| formula | symmetry | case | functional | remark | specific surface energy [J/m^2] |
|---|---|---|---|---|---|
| CoFe(010) surface | Cmme, no. 67 | film thickness 5.9 Å | MEAM (force field) | - | 2.2 |
| AgHF2 | R-3m | (10-10) surface, 6.7 Å film | SevenNet-l3i5 (machine-learned potential) | - | 0.2 |
| ordered AlP<sub>0.75</sub>As<sub>0.25</sub>(11-20) surface | R3m, no. 160 | film thickness 9.8 Å | PBE+D3 | doubtful: it includes the strain energy of another functional's geometry | 1.0 |
| HfMo<sub>2</sub>Si<sub>6</sub>(001) surface | C222, no. 21 | film thickness 19.5 Å | rev-vdW-DF2 | doubtful: it includes the strain energy of another functional's geometry | 2.3 |
| Ni<sub>2</sub>GeNb(100) surface | Pmmn, no. 59 | film thickness 8.0 Å | PET-MAD-S 1.6 (machine-learned potential) | - | 2.2 |
| VSe | P63/mmc | (11-20) surface, 5.5 Å film | PW91 | not the ground state; doubtful: it includes the strain energy of another functional's geometry | 0.6 |
| AlN | F-43m | (110) surface, 15.6 Å film | PBE+D3 | doubtful: it includes the strain energy of another functional's geometry | 2.6 |
| Co6Pd | C2/m | (100) surface, 7.8 Å film | MACE-MPA-0 (machine-learned potential) | - | 2.5 |
| PdPt<sub>2</sub>Co<sub>3</sub>O<sub>6</sub>(010) surface | C2/m, no. 12 | film thickness 12.7 Å | PBEsol | - | 1.7 |
| ZrOS(001) surface | P2<sub>1</sub>3, no. 198 | film thickness 5.7 Å | MACE-MPA-0 (machine-learned potential) | - | 1.2 |
| ZnP<sub>2</sub>O<sub>6</sub>(001) surface | C2/c, no. 15 | film thickness 7.1 Å | PBE | - | 1.0 |
| Ta<sub>2</sub>NbC<sub>3</sub>(001) surface | I4/mmm, no. 139 | film thickness 13.5 Å | PBE | - | 1.4 |